* CuS2 [Pa-3], P substituting for S, 1 in 16: DFT (PBEsol) lattice constant a 5.718 Å, mean distance from the doped site to its nearest neighbour 2.058 Å, change in volume per atom -0.130 %
* MgZnSe2 [R-3m], Br substituting for Se, 1 in 26: DFT (r2SCAN) lattice constant a 3.827 Å, lattice constant c 18.76 Å, mean distance from the doped site to its 6 nearest neighbours 2.891 Å, change in volume per atom 0.774 %
* GeSi5N8 [Pm], C substituting for N (site 5 of 8), 1 in 16: DFT (PBEsol) lattice constant a 7.710 Å, lattice constant b 2.957 Å, lattice constant c 7.697 Å, mean distance from the doped site to its 3 nearest neighbours 1.821 Å, change in volume per atom 1.295 %
* ZrTaSe4, sheet: DFT (PBE) lattice constant a 3.627 Å, lattice constant b 6.311 Å, mean distance to the nearest neighbour 2.632 Å, height between the outermost atoms 3.279 Å, mean distance from Zr to its 6 nearest neighbours 2.690 Å
* MgMnMo2N4 [P-3m1]: DFT (PBEsol) lattice constant a 2.856 Å, lattice constant c 10.60 Å, density 7.257 g/cm³, mean distance to the nearest neighbour 2.093 Å, shortest distance between two atoms 2.053 Å
* Sn3CGe2 [P3m1], Sb substituting for Sn (next to 4 Ge), 1 in 12: DFT (PBE) lattice constant a 4.143 Å, lattice constant c 10.29 Å, mean distance from the doped site to its 4 nearest neighbours 2.665 Å, change in volume per atom 0.781 %
* TiSiC₂ [R3m]: DFT (PBE) lattice constant a 3.196 Å, lattice constant c 16.12 Å
* WMo₃S₄Se₄ [P3m1], substitutional Sb impurity at the Mo site (site 1 of 3), 1 in 9: PBE+D3(BJ) lattice constant a 3.239 Å, lattice constant c 24.93 Å, mean distance from the doped site to its 6 nearest neighbours 2.711 Å, change in volume per atom 1.941 %